Simulation summary

* tetragonal Ga3AlP4 in #115: DFT (r2SCAN) elastic Debye temperature 472.6 K
* MgZn6O7 in C2/m: DFT (PBEsol) (remark: without LO-TO splitting) highest zone-center phonon 514 cm⁻¹
* orthorhombic MnFeCo2 in #44, biaxially strained by -1.2% in the (001) plane: DFT (PBEsol) volume 10.9 Å³ per atom
* orthorhombic Li8SiGeO8 in #38, -0.8% uniaxial strain parallel to [010]: DFT (PBEsol) volume 9.2 Å³ per atom
* tetragonal TlAlSe2 in #140, biaxially strained by +2.25% in the (100) plane: PBE0@PBE calculated band gap 1.58 eV
* hexagonal ScCo3P2 in #191, strained +1.2% in shear between [1-100] and [0001]: PET-OMat-S (machine-learned potential) energy relative to the unstrained cell 0.441 meV/atom, shear stress 0.934 GPa
* half-Heusler LiMgP in #216, +1% uniaxial strain parallel to [110]: DFT (LDA) calculated smallest direct gap 2.474 eV
* rhombohedral CrFeCo4Ge2 in #166: DFT (PBE) largest spin moment on one atom 2.838 μB
* monoclinic WMo2VTe8 in #6: rev-vdW-DF2 density of states within about 0.4 eV of the Fermi level 0.412 states/eV per atom
* orthorhombic TaNbVN3 in #38: WC (remark: doubtful: it includes the strain energy of another functional's geometry) formation energy -1.27 eV per atom
* monoclinic La3Al3N2O6 in #8, +2.4% [001] uniaxial strain, lateral dimensions fixed: revPBE calculated smallest direct gap 2.628 eV
* TaRu in P4/mmm: DFT (PBE) density of states within about 0.2 eV of the Fermi level 0.974 states/eV per atom, mean Fermi velocity 5.001 10⁵ m/s
* trigonal In6PAs5 in #156: DFT (LDA) elastic constant C44 24.67 GPa, Poisson's ratio (Hill average) 0.301, Vickers hardness (empirical estimate) 4.237 GPa, longitudinal speed of sound in a polycrystal 4.207 km/s, transverse speed of sound in a polycrystal 2.244 km/s, elastic Debye temperature 248.2 K
* Co4NiSi10 in R-3m, +2.4% biaxial strain in the (10-10) plane: DFT (LDA) lattice constant c 46.87 Å, density 5.050 g/cm³, mean distance to the nearest neighbour 2.284 Å, shortest distance from Si to its first shell of neighbours 2.267 Å, longest distance from Si to its first shell of neighbours 2.712 Å, strain normal to the (10-10) plane -2.041 %
* rhombohedral Ga2LuAlO6 in #146, -1% uniaxial strain parallel to [0001]: SevenNet-l3i5 (machine-learned potential) energy relative to the unstrained cell 0.719 meV/atom, uniaxial stress, positive in tension -2.211 GPa
* MoSSe in P-3m1: DFT (LDA) elastic constant C33 71.07 GPa, elastic constant C44 24.88 GPa, Poisson's ratio (Hill average) 0.207
* Ge2Sc2Te5 in P3m1: DFT (r2SCAN) (remark: doubtful: it includes the strain energy of another functional's geometry) energy relative to the P-3m1 order with 29% unlike pairs 1.397 meV/atom
* hexagonal PbTe in #194, biaxially strained by -1.5% in the (0001) plane: B3PW91 (remark: doubtful: the run may have ended in a false, metastable or unconverged electronic or spin state) calculated smallest direct gap 0.742 eV; vs lab value: unstrained PbTe (rocksalt, Fm-3m): smallest direct gap 0.32 eV (300 K, direct)
* Ge5Si9 in C2, -0.8% biaxial strain in the (001) plane: DFT (PBE) hole mass (harmonic mean over directions) 0.175 m_e, energy relative to the unstrained cell 1.479 meV/atom, mean in-plane stress, positive in tension -1.378 GPa
* tetragonal CaBe2Ge2 in #129: DFT (PBE) formation energy -0.27 eV per atom
* tetragonal TiTaRuCo in #99: DFT (PBE) formation energy -0.40 eV per atom
* monoclinic FeTi2S4 in #12, +3% (001) biaxial strain, out-of-plane dimension fixed: DFT (LDA) energy relative to the unstrained cell 24.89 meV/atom, mean in-plane stress, positive in tension 8.562 GPa
* monoclinic GaAlN2 in #8, biaxially strained by +1% in the (010) plane: CHGNet 0.3.0 (machine-learned potential) volume 11.3 Å³ per atom
* cubic Ag3Sb in #221: rSCAN density of states within about 0.2 eV of the Fermi level 0.276 states/eV per atom, mean Fermi velocity 11.06 10⁵ m/s